Simulation summary

antiperovskite CLa3Sn by PBEsol => logarithmically averaged phonon energy ħω_log 12.1 meV, intrinsic London penetration depth 94 nm, intrinsic coherence length ξ_0 52 nm, superconducting gap variation over the Fermi surface 88 %, λ⟨ω²⟩ 333 meV²
LaIrSi2 (Cmcm) by PBEsol => logarithmically averaged phonon energy ħω_log 16.2 meV, intrinsic London penetration depth 54 nm, intrinsic coherence length ξ_0 250 nm, superconducting gap variation over the Fermi surface 29 %, λ⟨ω²⟩ 288 meV²
NaSrAg4 (F-43m) by PBEsol => logarithmically averaged phonon energy ħω_log 9.4 meV, λ⟨ω²⟩ 34 meV²
CaCuH3 (Pm-3m) by r²SCAN => logarithmically averaged phonon energy ħω_log 73.5 meV, r2SCAN product λ⟨ω²⟩ of EPC constant and mean square phonon frequency 1921 meV²
AgAuRa (P63/mmc) by PBEsol => logarithmically averaged phonon energy ħω_log 6.2 meV, λ⟨ω²⟩ 13 meV²
Cu2KS2 (I4/mmm) by PBEsol => logarithmically averaged phonon energy ħω_log 13.8 meV, λ⟨ω²⟩ 102 meV²
BaPPd (P213) by PBEsol => logarithmically averaged phonon energy ħω_log 15.8 meV, λ⟨ω²⟩ 118 meV²
rock-salt LaTe (Fm-3m) by PBEsol => logarithmically averaged phonon energy ħω_log 8.5 meV, intrinsic London penetration depth 47 nm, intrinsic coherence length ξ_0 2985 nm, λ⟨ω²⟩ 49 meV², pair-breaking current density in the absence of defects 2 MA/cm²